Simulation summary

Crystal & Symmetry & Functional & Mean distance between the rhenium site and the 6 closest atoms [Å] \\
\hline
TaW$_{2}$ReP$_{4}$ & C2 & r²SCAN & 2.455 \\